DFT results

At the r²SCAN ΔSCF on r²SCAN+rVV10 geometries level, a surface Rh atom (bonded to 9 Rh, and to N of the adsorbate; 0.1 Å above the adsorbate-free surface's top heavy atom) beside intact adsorbed HNMe2 on pristine rhodium (111) substrate (at a coverage of 1.01/nm²) (remark: its lab check passed, but had no case like this) shows a Rh 3d5/2 binding energy (referenced to the Fermi level, calibrated to one measured line) of 307.18 eV, a XPS chemical shift of Rh 3d5/2 from the substrate component of -0.04 eV, a Rh 3d5/2 core-level shift excluding final-state screening, relative to the same line of the substrate of -0.21 eV and a final-state relaxation term in BE(Rh 3d5/2) − BE(substrate Rh 3d5/2) of 0.17 eV.